{"formula": "(010) SiO2 surface", "sg": "#33", "case": "7.1 Å film", "xc": "PW91", "ionization potential [eV]": 8.09, "measured": "SiO2 (amorphous): ionisation energy = 9.4 eV"}
{"formula": "WMoO6", "sg": "#6", "xc": "rev-vdW-DF2", "mean spacing of the layers [Å]": 7.089}
{"formula": "InGaPAs", "sg": "#21", "case": "neutral In-on-Ga antisite (In_Ga), under -2.4% of biaxial strain in the (110) plane (on the ordered crystal's own axes), 32-atom cell", "xc": "PBE", "mean outward shift of the defect site's first shell of neighbours [Å]": 0.130, "largest shift of a host atom [Å]": 0.140}
{"formula": "Cu2ZnO4", "sg": "Fddd", "case": "neutral F interstitial, 28-atom cell", "xc": "PBE", "largest shift of a host atom [Å]": 0.723}
{"formula": "In2SeS", "sg": "P3m1", "case": "sheet, 1 layer", "xc": "PBE+D3(BJ)", "cleavage energy [J/m²]": 0.30}
{"formula": "NiCu", "sg": "#129", "xc": "WC", "calculated band gap [eV]": 0.00}
{"formula": "Ag4Te3", "sg": "#166", "xc": "PBEsol", "volume [Å³ per atom]": 23.5}
{"formula": "(10-10) 4H-SiC surface", "case": "10.7 Å film, hydrogen-capped", "xc": "PBE0@PBE", "electron affinity [eV]": 1.72}
{"formula": "(10-10) BaCa2F6 surface", "sg": "#164", "case": "3.5 Å film", "xc": "HSE06@PBE", "ionization potential [eV]": 9.67}
{"formula": "BaSrBi", "sg": "#139", "xc": "PBEsol", "calculated band gap [eV]": 0.00}
{"formula": "bcc Fe", "sg": "Im-3m", "case": "Co substituting for Fe, 1 in 32", "xc": "PBEsol", "lattice constant a [Å]": 2.790, "mean distance from the doped site to its 8 nearest neighbours [Å]": 2.415, "change in volume per atom [%]": 0.273}
{"formula": "(0001) D019 MgCd3 surface", "case": "5.1 Å film", "xc": "PBE", "work function [eV]": 3.85}